crystal & system & functional & remark & Hf 4f7/2 CLS relative to the substrate component [eV] & initial-state Hf 4f7/2 chemical shift referenced to the substrate signal [eV] & final-state component of the Hf 4f7/2 CLS (referenced to the substrate line) [eV] \\
\hline
clean amorphous HfO2 & surface Hf atom (bonded to 5 O, and to Br of the adsorbate; 1.7 Å below the adsorbate-free surface's top heavy atom) beside reacted HBr (split into Br (on Hf) and H (on O)), adsorbed at an areal density of 0.84/nm² & r2SCAN ΔSCF on r2SCAN+rVV10 geometries & its lab check passed, but had no case like this; one small patch, and a learned potential made the glass; other products may be lower; less sure for a transition metal in a compound & 0.27 & 0.29 & -0.02 \\